Simulation summary

[rev-vdW-DF2] pristine m-HfO2(-111) surface, band of the symmetric C-H stretch of CH3 bonded to Si (the higher in wavenumber of 2 such; one mode per cell) at the reacting site after the step SiMe2(NMe2)2 → SiMe2(NMe2)* + NMe2*, A_cell = 1.3 nm² (remark: not checked against measurements; the product may have lower forms): infrared intensity (per cell, field normal to the surface) = 0.3 km/mol